We ran PBE on the (001) surface of delta′-Ti2N [I41/amd] (11.1 Å film) and found that its average nearest-neighbor distance is 2.057 angstrom, its z_max − z_min of the slab's atomic positions is 9.109 angstrom and its smallest interatomic separation is 2.020 angstrom.
We ran r²SCAN on the (100) surface plane of CdHgZnTe3 [#44] (9.0 Å film) and found that its average nearest-neighbor distance is 2.705 angstrom, its z_max − z_min of the slab's atomic positions is 7.413 angstrom and its smallest interatomic separation is 2.599 angstrom.
We ran PBEsol on the (100) surface plane of LuNi2B2C [#139] (3.4 Å film) and found that its average nearest-neighbor distance is 1.794 angstrom, its z_max − z_min of the slab's atomic positions is 2.043 angstrom and its smallest interatomic separation is 1.477 angstrom.
When the (100) surface plane of HfNiGe2 [#31] (5.8 Å film) is calculated with PBEsol, the average nearest-neighbor distance is 2.507 angstrom, the z_max − z_min of the slab's atomic positions is 4.420 angstrom and the smallest interatomic separation is 2.334 angstrom.
We ran PBE+D3(BJ) on a sheet of ordered WS1.5Se0.5 [#6] (2 layers) and found that its average nearest-neighbor distance is 2.428 angstrom, its geometric thickness (center to center of the outermost atoms) is 9.490 angstrom and its average layer-to-layer distance is 6.078 angstrom.
When the (10-10) surface of Cs3NbAl2C3 [P-62m] (16.1 Å film) is calculated with PBE (remark: doubtful: the cells may differ in a second way, such as a distortion that only some of them made, so their differences needn't come from the stated change), the average nearest-neighbor distance is 2.503 angstrom, the z_max − z_min of the slab's atomic positions is 22.77 angstrom and the smallest interatomic separation is 1.872 angstrom.
When the (11-20) surface plane of TaNbN [#156] (6.2 Å film) is calculated with PBEsol, the average nearest-neighbor distance is 2.071 angstrom, the z_max − z_min of the slab's atomic positions is 4.608 angstrom and the smallest interatomic separation is 2.008 angstrom.
We ran r²SCAN on the (110) surface plane of chalcopyrite MgGeP2 (6.1 Å film) and found that its average nearest-neighbor distance is 2.327 angstrom, its z_max − z_min of the slab's atomic positions is 4.734 angstrom and its smallest interatomic separation is 2.185 angstrom.
When the (001) surface of cubic TiS2 [Fd-3m] (7.2 Å film) is calculated with PBE, the average nearest-neighbor distance is 2.352 angstrom, the z_max − z_min of the slab's atomic positions is 5.337 angstrom and the smallest interatomic separation is 2.313 angstrom.
When the (010) surface plane of Ti5VC6 [#12] (13.6 Å film) is calculated with PBEsol, the average nearest-neighbor distance is 2.075 angstrom, the z_max − z_min of the slab's atomic positions is 11.97 angstrom and the smallest interatomic separation is 2.007 angstrom.
We ran PBEsol on the (010) surface plane of ordered In0.25Ga0.75As0.75Sb0.25 [#8] (6.3 Å film) and found that its average nearest-neighbor distance is 2.498 angstrom, its z_max − z_min of the slab's atomic positions is 4.914 angstrom and its smallest interatomic separation is 2.417 angstrom.
When a sheet of SnGeSe2 [Pmc21] (1 layer) is calculated with rev-vdW-DF2, the average nearest-neighbor distance is 2.625 angstrom, the geometric thickness (center to center of the outermost atoms) is 2.702 angstrom, the unit-cell edge length a is 4.093 angstrom and the lattice parameter b is 4.379 angstrom.
We ran r²SCAN on the (11-20) surface plane of ordered In0.6Ga0.2Al0.2P [#160] (4.0 Å film) and found that its average nearest-neighbor distance is 2.370 angstrom, its z_max − z_min of the slab's atomic positions is 2.665 angstrom and its smallest interatomic separation is 2.282 angstrom.
When the (010) surface plane of BiSb3S2Te4 [#8] (4.2 Å film) is calculated with PBE, the average nearest-neighbor distance is 2.655 angstrom, the z_max − z_min of the slab's atomic positions is 4.978 angstrom and the smallest interatomic separation is 2.439 angstrom.
When the (100) surface plane of body-centered tetragonal ZnO (8.3 Å film) is calculated with PBEsol, the average nearest-neighbor distance is 1.892 angstrom, the z_max − z_min of the slab's atomic positions is 6.092 angstrom and the smallest interatomic separation is 1.849 angstrom.
We ran r2SCAN+D3(BJ) on a sheet of AsPTe3 [#12] (1 layer) and found that its average nearest-neighbor distance is 2.639 angstrom, its geometric thickness (center to center of the outermost atoms) is 5.996 angstrom, its unit-cell edge length a is 3.922 angstrom and its lattice parameter b is 10.00 angstrom.
When the (111) surface of Ta [Im-3m] (7.6 Å film) is calculated with PBEsol, the average nearest-neighbor distance is 2.681 angstrom, the z_max − z_min of the slab's atomic positions is 6.019 angstrom and the smallest interatomic separation is 2.598 angstrom.
When the (110) surface of CoPtNi [I4mm] (7.4 Å film) is calculated with PBEsol, the average nearest-neighbor distance is 2.407 angstrom, the z_max − z_min of the slab's atomic positions is 5.627 angstrom and the smallest interatomic separation is 2.331 angstrom.
We ran PBE on the (010) surface of Ni2GeSi [Pmc21] (11.5 Å film) and found that its average nearest-neighbor distance is 2.306 angstrom, its z_max − z_min of the slab's atomic positions is 9.996 angstrom and its smallest interatomic separation is 2.232 angstrom.
We ran PBE on the (110) surface of HfTiSi4 [F222] (4.3 Å film) and found that its average nearest-neighbor distance is 2.473 angstrom, its z_max − z_min of the slab's atomic positions is 3.090 angstrom and its smallest interatomic separation is 2.403 angstrom.
When the (11-20) surface of AlBN2 [P3m1] (4.3 Å film) is calculated with PBEsol, the average nearest-neighbor distance is 1.575 angstrom, the z_max − z_min of the slab's atomic positions is 3.064 angstrom and the smallest interatomic separation is 1.430 angstrom.
When the (100) surface plane of CaMn2Ge2 [#139] (3.9 Å film) is calculated with PBEsol, the average nearest-neighbor distance is 2.517 angstrom, the z_max − z_min of the slab's atomic positions is 2.454 angstrom and the smallest interatomic separation is 2.388 angstrom.
We ran PBE on the (010) surface of Ga5AlAs6 [Cm] (6.1 Å film) and found that its average nearest-neighbor distance is 2.484 angstrom, its z_max − z_min of the slab's atomic positions is 4.553 angstrom and its smallest interatomic separation is 2.470 angstrom.
We ran PBE on the (11-20) surface plane of In3P2As [#156] (4.3 Å film) and found that its average nearest-neighbor distance is 2.533 angstrom, its z_max − z_min of the slab's atomic positions is 2.867 angstrom and its smallest interatomic separation is 2.509 angstrom.
When the (110) surface plane of ordered Nb0.5Ta0.5Mo [#225] (9.0 Å film) is calculated with PBEsol, the average nearest-neighbor distance is 2.706 angstrom, the z_max − z_min of the slab's atomic positions is 6.667 angstrom and the smallest interatomic separation is 2.695 angstrom.
We ran PBE on the (0001) surface plane of α-quartz GeO2 (5.8 Å film) and found that its average nearest-neighbor distance is 1.712 angstrom, its z_max − z_min of the slab's atomic positions is 5.104 angstrom and its smallest interatomic separation is 1.640 angstrom.
When the (010) surface plane of ordered In0.25Ga0.25Al0.5P [#8] (7.9 Å film) is calculated with PBE, the average nearest-neighbor distance is 2.377 angstrom, the z_max − z_min of the slab's atomic positions is 6.646 angstrom and the smallest interatomic separation is 2.336 angstrom.
When the (110) surface of RuNiAl3 [I4mm] (8.7 Å film) is calculated with PBE, the average nearest-neighbor distance is 2.488 angstrom, the z_max − z_min of the slab's atomic positions is 6.802 angstrom and the smallest interatomic separation is 2.382 angstrom.
When a sheet of rhombohedral graphite (C) (2 layers) is calculated with rVV10, the average nearest-neighbor distance is 1.426 angstrom, the geometric thickness (center to center of the outermost atoms) is 3.408 angstrom and the average layer-to-layer distance is 3.407 angstrom.
We ran PBE+D3(BJ) on a sheet of Ge2AsP [Cm] (2 layers) and found that its average nearest-neighbor distance is 2.406 angstrom, its geometric thickness (center to center of the outermost atoms) is 11.34 angstrom and its average layer-to-layer distance is 6.338 angstrom.
When the (11-20) surface of TaSi3C4 [P3m1] (6.3 Å film) is calculated with PBEsol, the average nearest-neighbor distance is 1.847 angstrom, the z_max − z_min of the slab's atomic positions is 5.011 angstrom and the smallest interatomic separation is 1.771 angstrom.
We ran PBEsol on the (100) surface plane of Nb2CN [#44] (7.6 Å film) and found that its average nearest-neighbor distance is 2.089 angstrom, its z_max − z_min of the slab's atomic positions is 5.988 angstrom and its smallest interatomic separation is 1.965 angstrom.